First-principles data

According to DFT-PBEsol, Heusler LiAg2Sn (Fm-3m) has an elastic tensor component C44 of 47.28 GPa and a Poisson's ratio (Voigt–Reuss–Hill average) of 0.371. At the DFT-PBEsol level, CaCu5-type SrCu5 shows a density of electronic states g(E) within roughly 0.2 eV on either side of the Fermi level of 0.493 states/eV per atom, a G_Hill of 36.38 GPa, a Young's modulus (Voigt–Reuss–Hill average) of 96.71 GPa, an elastic tensor component C11 of 124.9 GPa, an elastic tensor component C12 of 67.29 GPa and an elastic tensor component C13 of 76.25 GPa.